We ran r²SCAN on HSE06 geometries on Nb on Zr's site next to Si on Zr's site in monoclinic ZrO2 (P21/c) (charge -1, spin 1, about C1 symmetry, nucleus: O with 3 Zr at 2.14 to 2.22 Å and 1 Nb at 2.21 Å, 2.21 Å from the atom with the most spin) and found that its ¹⁷O CQ is -1.24 MHz and its spin density integrated over the atom's Voronoi cell is 0.053 electrons.
When Si on Hf's site next to interstitial H in HfSiO4 (I41/amd) (charge 0, spin 1/2, about C1 symmetry, nucleus: O with 1 Si at 1.61 Å and 1 Hf at 2.05 Å, 2.47 Å from the atom with the most spin) is calculated with r²SCAN on HSE06 geometries (remark: this charge is never the stable one), the ¹⁷O CQ is -3.04 MHz and the spin density integrated over the atom's Voronoi cell is 0.041 electrons.
We ran r²SCAN on HSE06 geometries on Os on Hf's site in monoclinic HfO2 (P21/c) (charge -3, spin 1/2, about C1 symmetry, nucleus: O with 1 Os at 1.97 Å and 2 Hf at 1.98 to 2.10 Å, 1.97 Å from the atom with the most spin) (remark: this charge is never the stable one) and found that its ¹⁷O CQ is -2.19 MHz and its spin density integrated over the atom's Voronoi cell is 0.076 electrons.
When a complex of Al replacing Si and Ga replacing Si in low quartz (SiO₂) (charge -1, spin 1/2, about C1 symmetry, nucleus: O with 1 Si at 1.58 Å and 1 Al at 1.71 Å, 2.71 Å from the atom with the most spin) is calculated with r²SCAN on HSE06 geometries, the ¹⁷O CQ is -3.06 MHz and the spin density integrated over the atom's Voronoi cell is 0.057 electrons.
We ran r²SCAN on HSE06 geometries on the Co interstitial in α-Al₂O₃ (#167) (charge +1, spin 1, about S6 symmetry, nucleus: O with 4 Al at 1.88 to 2.03 Å and 1 Co at 2.05 Å, 2.05 Å from the atom with the most spin, mean of 6 alike) and found that its ¹⁷O CQ is 1.68 MHz and its spin density integrated over the atom's Voronoi cell is 0.034 electrons.